vdW-DF-cx predicts that orthorhombic CdMgO<sub>4</sub>Zn<sub>2</sub> in Amm2 (remark: doubtful: it includes the strain energy of another functional's geometry) has an E<sub>form</sub> of -1.70 eV atom⁻¹.
PET-OMAD-S (machine-learned potential) predicts that orthorhombic GeMg<sub>14</sub>N<sub>12</sub>Si in I222 has an E<sub>form</sub> of -0.80 eV atom⁻¹.
GGA-PBE gives cubic CN<sub>3</sub>Sc<sub>4</sub> in Pm-3m an E<sub>form</sub> of -1.46 eV atom⁻¹.
GGA-PBE gives Ta4Nb2CN2 in C2 an E<sub>form</sub> of -0.83 eV atom⁻¹.